Computed values

PBE+D3(BJ) gives a (111)-oriented face-centered cubic gold surface (14.5 Å thick) (remark: doubtful: it includes the strain energy of another functional's geometry) a surface energy per unit area of 1.40 J m-2. Experimentally, Au (fcc, Fm-3m) has a mean surface energy of 1.4 J/m².
r2SCAN predicts that a (11-20)-oriented PtK2C2 surface [P-3m1] (7.6 Å thick) has a surface energy per unit area of 0.46 J m-2.
MACE-MPA-0 (machine-learned potential) gives a (110)-oriented Heusler AlAu2Mn surface (6.8 Å thick) a surface energy per unit area of 0.85 J m-2.
BLYP predicts that a (010)-oriented hafnium zirconate surface [Pc] (10.1 Å thick) (remark: doubtful: it includes the strain energy of another functional's geometry) has a surface energy per unit area of 1.63 J m-2.
r2SCAN predicts that a (0001)-oriented 4H-metallic silver surface [P6_3/mmc] (11.7 Å thick) has a surface energy per unit area of 0.92 J m-2. When Ag (Fm-3m) is measured, the mean surface energy is 1.13 J/m² (solid-vapor interface).
LDA+SOC predicts that a (110)-oriented wolfram surface [Im-3m] (6.7 Å thick) (remark: doubtful: it includes the strain energy of another functional's geometry) has a surface energy per unit area of 3.76 J m-2. In experiments on W (Im-3m), the mean surface energy is 2.9 J/m² (crystal-vapour).
PBEsol predicts that the (110) surface of Ta2TiC3 [I4/mmm] (8.8 Å film) has a surface energy per unit area of 1.79 J m-2.
MACE-MPA-0 (machine-learned potential) gives a (010)-oriented orthorhombic cobalt ditelluride surface [Pnnm] (15.7 Å thick) a surface energy per unit area of 0.34 J m-2.
PBE gives the (010) surface of Si4CGe3 [Cm] (9.2 Å film) (remark: doubtful: it includes the strain energy of another functional's geometry) a surface energy per unit area of 0.79 J m-2.
PET-OMat-S (machine-learned potential) gives a (10-10)-oriented wurtzite cadmium(II) telluride surface [P6_3mc] (7.9 Å thick) a surface energy per unit area of 0.17 J m-2.
MACE-MPA-0 (machine-learned potential) gives the (11-20) surface of InGaAsSb [R3m] (8.5 Å film) a surface energy per unit area of 0.32 J m-2.
r2SCAN gives the (001) surface of Ni2GeSi [P21/m] (17.3 Å film) (remark: doubtful: it includes the strain energy of another functional's geometry) a surface energy per unit area of 1.53 J m-2.
WC gives a (110)-oriented indium monoantimonide-I surface (14.1 Å thick) (remark: doubtful: it includes the strain energy of another functional's geometry) a surface energy per unit area of 0.44 J m-2.
PBE predicts that a (001)-oriented rock-salt yttrium(III) nitride surface (7.4 Å thick) has a surface energy per unit area of 1.01 J m-2.
r²SCAN+rVV10 gives a (111)-oriented Ru3Pd surface [Pm-3m] (8.7 Å thick) a surface energy per unit area of 2.65 J m-2.
EAM (force field) gives a (110)-oriented AlPt surface [P4/mmm] (4.5 Å thick) a surface energy per unit area of 1.18 J m-2.